Computed values

Compound, Space group, Case, Method, Mean outward relaxation of the nearest neighbours around the defect [angstrom], Largest displacement of a host atom [angstrom]
SnGeSi2O8, "Cmm2, No. 35", "neutral Sn-on-Si antisite defect (SnSi) (site 1 of 2), 24 atoms per supercell", DFT (PBEsol), 0.168, 0.215
BaFe2Al9, "P6/mmm, No. 191", "neutral Al vacancy (VAl) (10-fold site), 24 atoms per supercell", DFT (PBEsol), 0.004, 0.079
Zn4SSeTe2, Cm, "neutral Te-on-S antisite, 32-atom cell", DFT (PBE), 0.226, 0.240
VNiSi, "F-43m, No. 216", "neutral vanadium vacancy (Vac_V), 24 atoms per supercell", DFT (PBEsol), 0.067, 0.067
KInS2, R-3m, "neutral In-on-K antisite, 28-atom cell", DFT (PBE), -0.013, 0.030
O3-NaScO2, -, "neutral Sc vacancy (VSc), 28 atoms per supercell", DFT (PBE), 0.222, 0.226
In3GaAs4, "P-43m, No. 215", "neutral As-on-Ga antisite defect (AsGa), 32 atoms per supercell", DFT (PBE), 0.111, 0.111
Sr2CaF6, "P-3m1, No. 164", "neutral Ca vacancy (VCa), 36 atoms per supercell", DFT-LDA, 0.186, 0.224
InAlSb2, "P3m1, No. 156", "neutral In vacancy (VIn), 36 atoms per supercell", DFT (PBEsol), -0.469, 0.519
GeBi3SbSe7, "P3m1, No. 156", "neutral Sb-on-Se antisite defect (SbSe) (site 5 of 7), 36 atoms per supercell", r2SCAN+rVV10, 0.017, 0.083
TaNbCN, R3m, "neutral N vacancy, 28-atom cell", DFT-LDA, -0.001, 0.059
vacancy-ordered double perovskite rubidium hexachlorotellurate, -, "neutral Te vacancy (VTe), 36 atoms per supercell", DFT (PBE), 0.411, 1.134
theta-Al2Cu, I4/mcm, "neutral Cu-on-Al antisite, 24-atom cell", DFT (PBE), -0.025, 0.117
Li2MnF4, "Cmmm, No. 65", "neutral Mn-on-Li antisite defect (MnLi), 28 atoms per supercell", DFT (PBEsol), 0.075, 0.297
Sc3AlN4, R-3m, "neutral Sc vacancy (site 1 of 2), 32-atom cell", DFT (PBEsol), 0.115, 0.116
strontium titanate (SrTiO3), "Amm2, No. 38", "neutral Ti vacancy (VTi), 30 atoms per supercell", DFT (PBE), 0.123, 0.256
Al4P3As, "I-42m, No. 121", "neutral P-on-As antisite defect (PAs), biaxial ε_∥ = -0.5% on (001), 40 atoms/cell", DFT (PBEsol), -0.064, 0.064
In2Ga2S2TeSe, "P31m, No. 157", "neutral S-on-In antisite defect (SIn) (next to 1 In, 1 Se and 2 Te), 24 atoms per supercell", PBE+D3(BJ), -0.082, 1.071
tetragonal Be12Ti, -, "neutral Ti vacancy (VTi), 52 atoms per supercell", r2SCAN meta-GGA, 0.009, 0.048
In7P5As2, "Cm, No. 8", "neutral P-on-As antisite defect (PAs), 28 atoms per supercell", DFT (PBEsol), -0.064, 0.078
Ti2Pt2GeSi, "R3m, No. 160", "neutral Si vacancy (VSi), 24 atoms per supercell", r2SCAN meta-GGA, 0.074, 0.081
rock-salt SnP, Fm-3m, "neutral P-on-Sn antisite, 32-atom cell", DFT (PBE), -0.111, 0.286
Y3Sc4InN8, "Pmmm, No. 47", "neutral Y-on-Sc antisite defect (YSc), 32 atoms per supercell", DFT (PBEsol), 0.071, 0.087
SnSi4Ge5, "Cm, No. 8", "neutral Si vacancy (VSi) (site 1 of 2), 30 atoms per supercell", DFT (PBEsol), -0.530, 1.957